Calculations on an adlayer of Cp on N-terminated ε-TaN(10-11) (slab area 1.96 × 10⁻¹⁴ cm² per cell) with rev-vdW-DF2 (remark: not checked against measurements) yield an E_form per adsorbate (mean, 3.6 nm⁻², reference states CH₄(g), H₂(g)) of 4.03 eV.
Calculations on OH adlayer on Si-terminated C54-TiSi₂(111) (slab area 1.36 × 10⁻¹⁴ cm² per cell) with RPBE//rev-vdW-DF2 (remark: not checked against measurements; the surface itself rearranges; lies above a mixture of thinner and denser layers in rev-vdW-DF2) yield an E_form per adsorbate (mean, 2.2 nm⁻², reference states H₂O(g), H₂(g)) of -0.61 eV and an E_form per adsorbate (mean, 4.4 nm⁻², reference states H₂O(g), H₂(g)) of -0.64 eV.
With rev-vdW-DF2, we obtain for adsorbed HCOO on the (111) surface of copper (slab area 0.9 × 10⁻¹⁴ cm² per cell) an average formation energy per adsorbate at a coverage of 7.8 nm⁻², relative to gas-phase H₂O, CH₄ and H₂ of 1.52 eV, an average formation energy per adsorbate at a coverage of 8.9 nm⁻², relative to gas-phase H₂O, CH₄ and H₂ of 1.74 eV and an average formation energy per adsorbate at a coverage of 10.0 nm⁻², relative to gas-phase H₂O, CH₄ and H₂ of 1.95 eV.
Calculations on an adlayer of CH2CHCH2 on Ni-terminated δ-Ni2Si(100) (axes b < a < c) (1.05 nm² cell) with r2SCAN+rVV10//rev-vdW-DF2 (remark: not checked against measurements; the surface itself rearranges; a forced packing, past saturation) yield an E_form per adsorbate (mean, 8.6 nm⁻², reference states CH₄(g), H₂(g)) of 3.98 eV.
Calculations on adsorbed OH on the (111) surface of platinum (slab area 1.29 × 10⁻¹⁴ cm² per cell) with r2SCAN+rVV10//rev-vdW-DF2 (remark: at best metastable in rev-vdW-DF2) yield an E_form per adsorbate (mean, 7.0 nm⁻², reference states H₂O(g), H₂(g)) of 0.36 eV and an E_form per adsorbate (mean, 15.5 nm⁻², reference states H₂O(g), H₂(g)) of 0.50 eV.
Calculations on an adlayer of CN on Si-terminated IrSi(011) (axes b < a < c) (1.57 nm² cell) with RPBE//rev-vdW-DF2 (remark: not checked against measurements) yield an average formation energy per adsorbate at a coverage of 0.6 nm⁻², relative to gas-phase CH₄, NH₃ and H₂ of 2.85 eV, an average formation energy per adsorbate at a coverage of 2.5 nm⁻², relative to gas-phase CH₄, NH₃ and H₂ of 2.82 eV, an average formation energy per adsorbate at a coverage of 5.1 nm⁻², relative to gas-phase CH₄, NH₃ and H₂ of 2.94 eV and an average formation energy per adsorbate at a coverage of 10.2 nm⁻², relative to gas-phase CH₄, NH₃ and H₂ of 3.22 eV.
With optB88-vdW//rev-vdW-DF2, we obtain for adsorbed C₂H₅ on the (0001) surface of ruthenium (slab area 1.02 × 10⁻¹⁴ cm² per cell) (remark: at best metastable in rev-vdW-DF2; a forced packing, past saturation) an E_form per adsorbate (mean, 9.8 nm⁻², reference states CH₄(g), H₂(g)) of 1.89 eV and an E_form per adsorbate (mean, 10.8 nm⁻², reference states CH₄(g), H₂(g)) of 2.33 eV.
With optB88-vdW//rev-vdW-DF2, we obtain for adsorbed layer of Br atoms on Si-terminated tetragonal MoSi₂(112) (slab area 1.24 × 10⁻¹⁴ cm² per cell) (remark: not checked against measurements; the surface itself rearranges; may be far too high, as forms that rebuild the surface were set aside) a mean energy of formation per adsorbate from Br₂(g) at 10.5 per nm² of -1.19 eV.
Calculations on adsorbed OH on the (111) surface of iridium (slab area 1.03 × 10⁻¹⁴ cm² per cell) with r2SCAN+rVV10//rev-vdW-DF2 (remark: at best metastable in rev-vdW-DF2; lies above a mixture of thinner and denser layers in rev-vdW-DF2) yield an E_form per adsorbate (mean, 3.9 nm⁻², reference states H₂O(g), H₂(g)) of -0.09 eV and an E_form per adsorbate (mean, 9.7 nm⁻², reference states H₂O(g), H₂(g)) of -0.10 eV.
With optB88-vdW//rev-vdW-DF2, we obtain for an overlayer of I atoms on the mixed Ni/Si termination of NiSi(010) (axes chosen so that b < a < c) (slab area 1.16 × 10⁻¹⁴ cm² per cell) (remark: not checked against measurements) a mean energy of formation per adsorbate from I2(g) at 0.9 per nm² of -1.56 eV, a mean energy of formation per adsorbate from I2(g) at 1.7 per nm² of -1.56 eV, a mean energy of formation per adsorbate from I2(g) at 2.6 per nm² of -1.58 eV, a mean energy of formation per adsorbate from I2(g) at 3.5 per nm² of -1.57 eV, a mean energy of formation per adsorbate from I2(g) at 4.3 per nm² of -1.57 eV and a mean energy of formation per adsorbate from I2(g) at 5.2 per nm² of -1.54 eV.
Calculations on a layer of adsorbed CH on silicon-terminated CoSi₂ (111) (slab area 1.12 × 10⁻¹⁴ cm² per cell) with optB88-vdW//rev-vdW-DF2 (remark: not checked against measurements) yield an E_form per adsorbate (mean, 0.9 nm⁻², reference states CH₄(g), H₂(g)) of 1.95 eV.
Calculations on an adlayer of EtCp on Rh(111) (1.57 nm² cell) with r2SCAN+rVV10//rev-vdW-DF2 (remark: not checked against measurements; a forced packing, past saturation; the slab's lower magnetic state isn't used) yield an E_form per adsorbate (mean, 3.8 nm⁻², reference states CH₄(g), H₂(g)) of 6.56 eV.